DFT results

DFT-PBE gives CaMgNiSn (space group F-43m) a net moment of 0.00 μB/atom.

DFT-PBE gives CrSrHO2 (space group Pmma, orthorhombic) a largest atomic moment of 2.07 μB, a magnetisation of 0.00 T and a lead of parallel spins over the best other order of -190 meV per magnetic atom.

DFT-HSE06 gives K2Ni3Se4 (space group Fmmm) a calculated least direct gap of 1.90 eV.

DFT-r2SCAN gives GdCo3B2 (space group P6/mmm) a calculated band gap of 0.00 eV.

DFT-r2SCAN gives Sn2MgY2 (space group P4/mbm, tetragonal) a shear modulus of 46 GPa and a Young's modulus of 112 GPa.

DFT-PBE predicts that BiBaNa (space group P6_3mc, hexagonal) has a calculated least direct gap of 0.33 eV.

DFT-r2SCAN gives TiTl2Cl6 (space group Fm-3m, cubic) a net moment of 0.00 μB/atom.

DFT-r2SCAN gives Be2KF5 (space group C2, monoclinic) a net moment of 0.00 μB/atom.

DFT-r2SCAN predicts that NiMnCl6 (space group R-3) has an energy of formation of -1.00 eV/atom.

DFT-r2SCAN predicts that D019 Al3Y has a shear modulus of 45 GPa and a Young's modulus of 112 GPa.

DFT-r2SCAN predicts that Ti2Hf2SbAs (space group I4mm, tetragonal) has a density of 9.62 g/cm³, an energy above competing phases of 26 meV/atom, a cohesive energy of 5.35 eV/atom and a states at Fermi level of 0.51 per eV per atom.

DFT-HSE06 predicts that HgAgTlTe2 (space group Pnma, orthorhombic) has a calculated band gap of 0.88 eV.

r²SCAN+rVV10 predicts that HgRbClF2 (space group C2/m, monoclinic) has a net moment of 0.00 μB/atom.

PBEsol+DMFT at 600 K with J = 0.84 eV and a fixed double counting, paramagnetic gives MnMoP (space group P-62m, hexagonal) (j: 0.84, double counting: fixed, kelvin: 600) a paramagnet's gap by DMFT of 0.0 eV, a mass enhancement by DMFT of 2.1, an electronic heat capacity coefficient γ by DMFT, per formula unit of 28.6 mJ/(mol K²), a paramagnet's largest lasting local moment along one axis by DMFT of 1.4 μB and a largest instantaneous local moment along one axis by DMFT of 2.36 μB.

PBE linear response, Monte Carlo predicts that PtMn (space group P4/mmm, tetragonal) (transition: Néel) has a Néel temperature by linear response of 915 K. Experimentally, it has a Néel temperature of 973 K.

r²SCAN+rVV10 gives Ga2CoMg (space group P2_1/c, monoclinic) a volume of 14.7 Å³/atom.